| Crystal | Symmetry | Functional | Result |
|---|---|---|---|
| magnesium indium selenide | R3̄m | r2SCAN+rVV10 | specific heat at constant volume at 298 K 0.291 J/(g K) |
| N3 Ti4 Zn1 | P6₃/mmc | DFT-r2SCAN | unscreened plasma energy ħω_pl 3.1 eV; vF,rms 0.28 ×10⁶ m/s; spin-summed Fermi-level DOS 0.53 per eV per atom; total e–ph coupling constant 0.73; electron-phonon coupling parameter for transport 0.80; phonon energy ħω where cumulative λtr(ω) reaches λtr/2 18 meV |